Pca2₁ HfO2 with 3.12% Be on cation sites, compensated by vacancies on 1.56% of O sites, (001) film at +2% biaxial strain, one quasi-random Hf31BeO63 cell, lowest unconstrained path found for polarization reversal in 32 formula units
functional: DFT-PBEsol
remark: not checked against measurements; the path passes a structure below both polar states
switching barrier: 18.2 meV per formula unit

CoSi2 (space group Fm-3m, no. 225), random substitution of cobalt by platinum, 2.9 per 100 lattice sites, or 9% of the Co sites
functional: LDA on PBEsol geometries
density of states at the Fermi level: 0.30 states/(eV atom)

Si vacancy near the SiO2/Si0.75Ge0.25(110) interface (Si0.75Ge0.25 strained to Si), 8.5 Å into the Si0.75Ge0.25 from interface 2, at a site bonded to 1 Ge + 3 Si
functional: TASK
remark: one site in one model; a nearby site is lower; a lower state of another sort isn't counted; the same calculation in HSE06 missed its lab check
transition level above valence band of Si0.75Ge0.25 (0/-1): 0.41 eV
transition level above valence band of Si0.75Ge0.25 (-1/-2): 0.76 eV

clean (010) face of orthorhombic NiSi (Pnma, shortest axis b), C atom (bonded to O and Ni) of intact adsorbed Ni(CO)4, coverage 0.89 per nm²
functional: r2SCAN+rVV10
remark: the thin slab distorts; the surface is metastable, as it has a lower form; partly dissociated, with a bond stretched by over 18%; at best metastable, as a reacted form is lower
bond length C-O: 1.14 Å
bond length C-Ni: 1.77 Å
height above the adsorbate-free surface's top heavy atom: 3.9 Å

Pd2Si (space group P-62m, no. 189), vacancy-mediated migration of zirconium, on Pd's site, paired with a vacancy of Pd, rich limits set by the pure elements or spontaneous vacancies, ignoring other compounds
functional: PBEsol on r2SCAN geometries
remark: the same calculation in r2SCAN missed its lab check; the whole cell distorts, so it may depend on the cell's size; diffusion in real samples may be far faster
activation energy of diffusion with equilibrium vacancies (Pd-rich): 3.13 eV
activation energy of diffusion with equilibrium vacancies (Si-rich): 1.98 eV

amorphous gallium zinc oxide with an atomic Ga:Zn ratio of 1:1, Ga atom (bonded to 4 O; 3.82 Å from the defect) at an O vacancy holding two H (charge 0; as two H on metals; the missing O was bonded to 1 Ga and 2 Zn; nearest metals Ga at 1.8 Å, Zn at 2.0 Å, Zn at 2.1 Å, Zn at 2.8 Å and Zn at 3.7 Å)
functional: HSE06 on r2SCAN geometries
remark: such values missed their lab check; a learned potential made the glass; the sign means little, as η is near 1
quadrupole coupling C_Q of ⁷¹Ga: 14.1 MHz

amorphous indium gallium oxide with an atomic In:Ga ratio of 2:1, O atom (bonded to 2 In and 1 Ga; 2.69 Å from the defect) at interstitial H (charge -1; as H on metal; nearest metals Ga at 1.6 Å, In at 2.1 Å, Ga at 3.0 Å, Ga at 3.1 Å and Ga at 3.4 Å)
functional: LAK on r2SCAN geometries
remark: such values missed their lab check; a learned potential made the glass; usually not the lowest form at this charge
quadrupole coupling C_Q of ¹⁷O: 4.23 MHz

reaction MoH2Cp2* → MoHCp2* + H* on Mo(110) precovered with 11.4 H per nm², 1.75 nm² cell
functional: RPBE//rev-vdW-DF2
remark: an adsorbate's ring lies on the surface, and has nearly left its metal; an adsorbed state may be short-lived
activation barrier from the adsorbed reactant: 0.15 eV

N2H4 on the clean bixbyite Y2O3(111) surface, coverage 0.52 per nm², intact
functional: r2SCAN+rVV10
shortest bond from adsorbate N to surface Y: 2.65 Å
shortest hydrogen bond (N-H···O, from the adsorbate's H to the acceptor): 1.85 Å
largest change in N-H bond length on adsorption: 0.031 Å
largest change in N-N bond length on adsorption: 0.015 Å

amorphous indium gallium oxide with an atomic In:Ga ratio of 3:1, Ga atom (bonded to 4 O; 3.56 Å from the defect) at interstitial H (charge -1; as H on metal; nearest metals Ga at 1.6 Å, In at 2.4 Å, In at 3.1 Å, In at 3.3 Å and Ga at 3.6 Å)
functional: DFT-r2SCAN
remark: such values missed their lab check; a learned potential made the glass; usually not the lowest form at this charge; includes a lasting rearrangement of the glass
quadrupole coupling C_Q of ⁷¹Ga: -15.0 MHz
field-gradient asymmetry η: 0.80

Cu (space group Fm-3m, no. 225), bromine interstitial defect, most stable site, Br taken from HBr with release of H2
functional: PBEsol on rescaled r2SCAN geometries
remark: not checked against measurements; the small cell strains the interstitial, raising its energy
solution energy (without zero-point energy): 5.90 eV
solution energy (with zero-point energy from r2SCAN): 5.91 eV

hydroxylated α-quartz SiO2(10-10) with 7.6 vicinal silanols nm⁻², etch step (*O)SiF3 + HF(g) + H2O(g) → *OH + H2O(g) + SiF4(g) (HF breaking the last Si-O back bond, with H2O as the proton's relay; once the site has reacted with 2 HF), 1.31 nm² cell
functional: r2SCAN+rVV10
zero-point correction to the co-adsorption energy of both molecules before reaction: 0.16 eV
zero-point correction to the reaction energy (from the separated reactants to the separated products): 0.08 eV

Ga segregant at the O-terminated Cu(111)/SiO2(0001) coincidence interface (SiO2 as α-quartz), one solute atom per 0.66 nm², matched at 4:1 surface cells, rotated by 0°, SiO2 strained by 2.8% and 2.8%
functional: DFT-r2SCAN
remark: this method missed its lab check; an idealized interface, with no sites tried inside the SiO2; the conductor would break within itself first; the bare oxygen-rich face may have a lower form
Rice-Wang change in the work of separation per solute atom (negative if embrittling) (solute on the Cu fracture surface): -0.02 eV
change in the work of separation per area (solute on the Cu fracture surface): 0.00 J/m²

outward H diffusion at stepped Ru(10-15), the most weakly bound atom of an adsorbed layer of 9.9 H atoms/nm² (10 per cell), with the others left on the surface, from its most stable site up to 2.15 Å deep to that on the surface
functional: BEEF-vdW on rescaled rev-vdW-DF2 geometries
remark: not checked against measurements
overall barrier (without zero-point energy): 0.34 eV

HCl-dosed-and-adsorbed Ge(100)(2×1)-H (one H atop each dimer atom, 3.1 HCl taken up per nm²), 1.28 nm² cell
functional: HSE06//r2SCAN+rVV10
remark: a rebuilt layer, which a real surface needn't reach; r2SCAN+rVV10 missed its lab check on level shifts
shift of the vacuum level from the unmodified surface (against the potential deep in the slab): 0.96 eV

Si52N56H16 supercell representing Si-rich amorphous SiN:H with 13 at% H, reaction Si-H + H2 → Si-H + H2 of one molecule with one Si-H bond, at one 1.48 Å bond picked for a low product, with the attacked Si bonded to 2 H and 2 N, and the leaving H to 1 Si
functional: r2SCAN+rVV10
remark: the glass is a bond-switching model; other bonds change too
zero-point correction to the transition-state energy (relative to the free gas and the empty glass): 0.09 eV